DFT results

Q: What does r2SCAN+rVV10 give for (001)-oriented polar orthorhombic Hf0.5Zr0.5O2 (space group Pca2_1) between short-circuited titanium-terminated TiN(111) electrodes (8 cation planes thick, ordered alloy, rock-salt TiN strained to fit the film, abrupt single-domain model, polarization counted from cubic fluorite, with 1/2 H added for each outermost cation at its top interface, polarized toward the top interface, planes counted from the interface that the polarization points away from) (remark: not checked against measurements)?
A: The out-of-plane polar cation-anion offset in cation plane 2 is 0.30 Å, the out-of-plane polar cation-anion offset in cation plane 3 is 0.30 Å, the out-of-plane polar cation-anion offset in cation plane 4 is 0.31 Å, the out-of-plane polar cation-anion offset in cation plane 5 is 0.31 Å, the out-of-plane polar cation-anion offset in cation plane 6 is 0.31 Å and the out-of-plane polar cation-anion offset in cation plane 7 is 0.31 Å.